Formula  Symmetry  Case  Functional  Remark  DOS near E_F (about ±0.2 eV) [states/eV per atom]
TiRhCoZn  F-43m, #216  (110) facet, 10.4 Å film  GGA-PBEsol  -  0.601
LuPdAl  P-62m, #189  (10-10) facet, 12.4 Å film  r2SCAN+rVV10  doubtful  0.662
ScHf4Zn5  P4/mmm, #123  (110) facet, 4.6 Å film  r²SCAN  -  0.949
V5Mo  C2/m, #12  (010) facet, 8.5 Å film  r2SCAN+rVV10  -  1.259